Simulation summary

Q: What does PBE0-D3(BJ)/SMD//B3LYP-D4 with no outer waters and a literature proton hydration energy give for the aqueous equilibrium [Ag(C3H2O4)(H2O)2]⁻ ⇌ [Ag(C3H2O4)(OH)]²⁻ + H2O + H⁺ (ligand, in any protonation state: malonate) (remark: the same calculation in ωB97M-V/SMD missed its lab check; the method's mean absolute error on like measurements is 4.1 log units)?
A: The pKa (25 °C) is 12.5.

Task: estimate the r²SCAN-D4/SMD//B3LYP-D4 with no outer waters and a literature proton hydration energy result for the aqueous equilibrium [Hg(C5H7O2)(H2O)3]⁺ ⇌ [Hg(C5H7O2)(OH)] + 2 H2O + H⁺ (ligand, in any protonation state: acetylacetonate) (remark: the same calculation in ωB97M-V/SMD missed its lab check; the method's mean absolute error on like measurements is 4.0 log units).
Answer: pKa (25 °C) -1.5

Q: What does r²SCAN-D4/SMD//B3LYP-D4 with 12 explicit outer waters give for the reaction [B(C3H3O4)(OH)2(H2O)](aq) ⇌ [B(C3H2O4)(OH)2]⁻(aq) + H2O + H⁺(aq) (ligand, in any protonation state: malonate) (remark: the same calculation in ωB97M-V/SMD missed its lab check; the method's mean absolute error on like measurements is 2.6 log units)?
A: The pKa (25 °C) is -3.4.

Task: estimate the r²SCAN-D4/SMD//B3LYP-D4 with no outer waters and a literature proton hydration energy result for the solution-phase equilibrium [Zn(C10H13N2O8)]⁻ ⇄ [Zn(C10H12N2O8)]²⁻ + H⁺ (solvent: water) (ligand, in any protonation state: ethylenediaminetetraacetate) (remark: the same calculation in ωB97M-V/SMD missed its lab check; the method's mean absolute error on like measurements is 4.0 log units).
Answer: pKa (25 °C) 2.7

Q: What does LC-ωPBE-D3(BJ)/SMD//B3LYP-D4 with no outer waters and a literature proton hydration energy give for the loss of H⁺ from [Sr(C5H7O2)(H2O)6]⁺ to give [Sr(C5H7O2)(OH)(H2O)5] in water (ligand, in any protonation state: acetylacetonate) (remark: the same calculation in ωB97M-V/SMD missed its lab check; the method's mean absolute error on like measurements is 4.1 log units)?
A: The pKa (25 °C) is 19.3.

Q: What does ωB97M-V/C-PCM//B3LYP-D4 with no outer waters and a literature proton hydration energy give for the acid dissociation [Sn(HSO4)(H2O)4]⁺(aq) ⇌ [Sn(SO4)(H2O)3](aq) + H2O + H⁺(aq) (ligand, in any protonation state: sulfate) (remark: the same calculation in ωB97M-V/SMD missed its lab check)?
A: The pKa (25 °C) is -10.5.

Q: What does ωB97M-V/C-PCM//B3LYP-D4 with no outer waters and a literature proton hydration energy give for the aqueous-phase deprotonation [Zr(H3SiO4)(OH)(H2O)6]²⁺ → [Zr(H3SiO4)(OH)2(H2O)3]⁺ + H⁺ + 2 H2O (ligand, in any protonation state: silicate) (remark: the same calculation in ωB97M-V/SMD missed its lab check)?
A: The pKa (25 °C) is -9.1.

Q: What does ωB97M-V/C-PCM//B3LYP-D4 with no outer waters and a literature proton hydration energy give for the aqueous equilibrium [As(C6H4O2)(OH)4]⁻ ⇌ [AsO3(C6H5O2)]²⁻ + H2O + H⁺ (ligand, in any protonation state: catecholate) (remark: the same calculation in ωB97M-V/SMD missed its lab check)?
A: The pKa (25 °C) is 16.5.

Task: estimate the ωB97M-V/SMD//B3LYP-D4 with 12 explicit outer waters plus a DLPNO-CCSD(T) correction found without them result for the aqueous equilibrium [Au(NH2OH)(H2O)]⁺ ⇌ [Au(NH2OH)(OH)] + H⁺ (ligand, in any protonation state: hydroxylamine) (remark: the same calculation in ωB97M-V/SMD missed its lab check; the method's mean absolute error on like measurements is 1.9 log units).
Answer: pKa (25 °C) 5.4

Q: What does ωB97M-V/SMD//B3LYP-D4 with 12 explicit outer waters plus a DLPNO-CCSD(T) correction found without them give for the protolytic equilibrium [Sn(C3H2O4)(OH)2(H2O)2] ⇌ [Sn(C3H2O4)(OH)3(H2O)]⁻ + H⁺ in aqueous medium (ligand, in any protonation state: malonate) (remark: the same calculation in ωB97M-V/SMD missed its lab check; the method's mean absolute error on like measurements is 1.9 log units)?
A: The pKa (25 °C) is 4.5.

Q: What does ωB97M-V/C-PCM//B3LYP-D4 with no outer waters and a literature proton hydration energy give for the loss of H⁺ from [Ca(H3SiO4)(H2O)6]⁺ to give [Ca(H2SiO4)(H2O)6] in water (ligand, in any protonation state: silicate) (remark: the same calculation in ωB97M-V/SMD missed its lab check)?
A: The pKa (25 °C) is 14.6.

Q: What does ωB97M-V/SMD//B3LYP-D4 with no outer waters and a literature proton hydration energy give for the aqueous equilibrium [Ce(C3H2O4)2(H2O)4]⁻ ⇌ [Ce(C3H2O4)2(OH)(H2O)2]²⁻ + H2O + H⁺ (ligand, in any protonation state: malonate) (remark: this method missed its lab check; the method's mean absolute error on like measurements is 4.1 log units)?
A: The pKa (25 °C) is 12.0 and the standard free energy of reaction (ΔG°_r, 25 °C) is 68.2 kJ/mol.

Q: What does PBE0-D3(BJ)/SMD//B3LYP-D4 with no outer waters and a literature proton hydration energy give for the aqueous conversion of Sb(H3SiO4)(OH)2 and H2O into the Sb(H2SiO4)(OH)2(H2O)⁻ anion and H⁺ (ligand, in any protonation state: silicate) (remark: the same calculation in ωB97M-V/SMD missed its lab check; the method's mean absolute error on like measurements is 4.1 log units)?
A: The pKa (25 °C) is 14.8.

Task: estimate the r²SCAN-D4/SMD//B3LYP-D4 with 12 explicit outer waters result for the reaction [La(HSO4)(H2O)7]²⁺ + H2O = [La(SO4)(H2O)8]⁺ + H⁺ in water (ligand, in any protonation state: sulfate) (remark: the same calculation in ωB97M-V/SMD missed its lab check; the method's mean absolute error on like measurements is 2.6 log units).
Answer: pKa (25 °C) -3.1

Q: What does LC-ωPBE-D3(BJ)/SMD//B3LYP-D4 with no outer waters and a literature proton hydration energy give for the solution-phase equilibrium [Au(C3H3O4)(OH)]⁻ ⇄ [Au(C3H2O4)(OH)]²⁻ + H⁺ (solvent: water) (ligand, in any protonation state: malonate) (remark: the same calculation in ωB97M-V/SMD missed its lab check; the method's mean absolute error on like measurements is 4.1 log units)?
A: The pKa (25 °C) is 10.8.

Task: estimate the PBE0-D3(BJ)/SMD//B3LYP-D4 with no outer waters and a literature proton hydration energy result for the protolytic equilibrium [As(C2H3O2)(OH)2] ⇌ [AsO(C2H3O2)(OH)]⁻ + H⁺ in aqueous medium (ligand, in any protonation state: acetate) (remark: the same calculation in ωB97M-V/SMD missed its lab check; the method's mean absolute error on like measurements is 4.1 log units).
Answer: pKa (25 °C) 12.1

Task: estimate the ωB97M-V/C-PCM//B3LYP-D4 with no outer waters and a literature proton hydration energy result for the loss of H⁺ from [Zn(C2H7O7P2)(H2O)4]⁺ to give [Zn(C2H6O7P2)(H2O)4] in water (ligand, in any protonation state: 1-hydroxyethane-1,1-diphosphonate) (remark: the same calculation in ωB97M-V/SMD missed its lab check).
Answer: pKa (25 °C) -5.2

Q: What does LC-ωPBE-D3(BJ)/SMD//B3LYP-D4 with no outer waters and a literature proton hydration energy give for the loss of H⁺ from [Au(C2H7NO)(H2O)]⁺ to give [Au(C2H7NO)(OH)] in water (ligand, in any protonation state: ethanolamine) (remark: the same calculation in ωB97M-V/SMD missed its lab check; the method's mean absolute error on like measurements is 4.1 log units)?
A: The pKa (25 °C) is 6.1.

Task: estimate the ωB97M-V/SMD//B3LYP-D4 with 12 explicit outer waters plus a DLPNO-CCSD(T) correction found without them result for [Au(C2H8N2)(H2O)2]3+ = [Au(C2H8N2)(OH)(H2O)]2+ + H+ (aqueous) (ligand, in any protonation state: ethylenediamine) (remark: the same calculation in ωB97M-V/SMD missed its lab check; the method's mean absolute error on like measurements is 1.9 log units).
Answer: pKa (25 °C) -2.2

Task: estimate the ωB97M-V/SMD//B3LYP-D4 with no outer waters and a literature proton hydration energy result for the aqueous equilibrium [Ce(C2H6O7P2)(H2O)7]²⁺ ⇌ [Ce(C2H6O7P2)(OH)(H2O)5]⁺ + H2O + H⁺ (ligand, in any protonation state: 1-hydroxyethane-1,1-diphosphonate) (remark: this method missed its lab check; the method's mean absolute error on like measurements is 4.1 log units).
Answer: pKa (25 °C) -4.5 and standard free energy of reaction (ΔG°_r, 25 °C) -26.0 kJ/mol

Q: What does LC-ωPBE-D3(BJ)/SMD//B3LYP-D4 with no outer waters and a literature proton hydration energy give for the aqueous equilibrium [Sr(C2H6O7P2)(H2O)5] + 2 H2O ⇌ [Sr(C2H5O7P2)(H2O)7]⁻ + H⁺ (ligand, in any protonation state: 1-hydroxyethane-1,1-diphosphonate) (remark: the same calculation in ωB97M-V/SMD missed its lab check; the method's mean absolute error on like measurements is 4.1 log units)?
A: The pKa (25 °C) is 13.6.

Task: estimate the ωB97M-V/SMD//B3LYP-D4 with no outer waters and a literature proton hydration energy result for the aqueous deprotonation reaction [Hg(NO3)(H2O)5]⁺ → [Hg(NO3)(OH)(H2O)2] + H⁺ + 2 H2O (ligand, in any protonation state: nitrate) (remark: this method missed its lab check; the method's mean absolute error on like measurements is 4.1 log units).
Answer: pKa (25 °C) -2.0 and standard free energy of reaction (ΔG°_r, 25 °C) -11.7 kJ/mol

Q: What does ωB97M-V/SMD//B3LYP-D4 with 12 explicit outer waters plus a DLPNO-CCSD(T) correction found without them give for the reaction [Pb(C6H4O2)(H2O)2](aq) ⇌ [Pb(C6H4O2)(OH)]⁻(aq) + H2O + H⁺(aq) (ligand, in any protonation state: catecholate) (remark: the same calculation in ωB97M-V/SMD missed its lab check; the method's mean absolute error on like measurements is 1.9 log units)?
A: The pKa (25 °C) is 10.6.

Task: estimate the ωB97M-V/C-PCM//B3LYP-D4 with no outer waters and a literature proton hydration energy result for the aqueous conversion of Ca(C2O4)(H2O)6 and H2O into the Ca(C2O4)(OH)(H2O)6⁻ anion and H⁺ (ligand, in any protonation state: oxalate) (remark: the same calculation in ωB97M-V/SMD missed its lab check).
Answer: pKa (25 °C) 17.2